First-principles data

r2SCAN with spin–orbit coupling run on SrYAuTe₂S (No. 63) finished: r²SCAN bandgap including SOC = 0.95 eV
r2SCAN with spin–orbit coupling run on CsS₂O₄ (No. 14) finished: r²SCAN bandgap including SOC = 2.70 eV
r2SCAN with spin–orbit coupling run on BaSnO3 (R-3m) finished: r²SCAN bandgap including SOC = 3.06 eV [measured: BaSnO3 (cubic perovskite, Pm-3m): band gap 3.0 eV (indirect, approximate)]
r2SCAN with spin–orbit coupling run on CaSb2Te4 (R-3m) finished: r²SCAN bandgap including SOC = 0.35 eV
r2SCAN with spin–orbit coupling run on Na₃LiTi₂O₆ (No. 12) finished: r²SCAN bandgap including SOC = 3.62 eV
r2SCAN with spin–orbit coupling run on Ba₂AgO₂F (No. 166) finished: r²SCAN bandgap including SOC = 3.05 eV
r2SCAN with spin–orbit coupling run on KSrRhCl6 (P-31c) finished: r²SCAN bandgap including SOC = 2.25 eV
r2SCAN with spin–orbit coupling run on BaZrTe₃ (No. 62) finished: r²SCAN bandgap including SOC = 0.08 eV
r2SCAN with spin–orbit coupling run on C17H10N2O4 (P-1) finished: r²SCAN bandgap including SOC = 2.99 eV
r2SCAN with spin–orbit coupling run on Sr₂P₇Cl (No. 15) finished: r²SCAN bandgap including SOC = 2.18 eV
r2SCAN with spin–orbit coupling run on SrBiNbO6 (P-31c) finished: r²SCAN bandgap including SOC = 2.10 eV
r2SCAN with spin–orbit coupling run on Sr₃MgGe₂ (No. 72) finished: r²SCAN bandgap including SOC = 0.71 eV
r2SCAN with spin–orbit coupling run on KGaTe₂ (No. 15) finished: r²SCAN bandgap including SOC = 1.52 eV
r2SCAN with spin–orbit coupling run on BaPb2(CO3)2F2 (R-3m) finished: r²SCAN bandgap including SOC = 4.32 eV
r2SCAN with spin–orbit coupling run on Ag2HfTe3 (P21/m) finished: r²SCAN bandgap including SOC = 0.39 eV
r2SCAN with spin–orbit coupling run on Ba₄InNbO₈ (No. 65) finished: r²SCAN bandgap including SOC = 3.62 eV
r2SCAN with spin–orbit coupling run on C12H14Br2N2PdS (P-1) finished: r²SCAN bandgap including SOC = 2.53 eV
r2SCAN with spin–orbit coupling run on Cu₂ICl (No. 122) finished: r²SCAN bandgap including SOC = 1.30 eV
r2SCAN with spin–orbit coupling run on BiInF6 (R-3) finished: r²SCAN bandgap including SOC = 4.36 eV
r2SCAN with spin–orbit coupling run on C₈H₄FN₃O₃ (No. 2) finished: r²SCAN bandgap including SOC = 2.32 eV
r2SCAN with spin–orbit coupling run on C6H9BrN2O6P2 (P-1) finished: r²SCAN bandgap including SOC = 2.89 eV
r2SCAN with spin–orbit coupling run on NaPbClF2 (Cmcm) finished: r²SCAN bandgap including SOC = 4.19 eV
r2SCAN with spin–orbit coupling run on (H₃O)(HF)₃F (No. 2) finished: r²SCAN bandgap including SOC = 8.29 eV
r2SCAN with spin–orbit coupling run on Ba₂TiTaS₆ (No. 166) finished: r²SCAN bandgap including SOC = 0.24 eV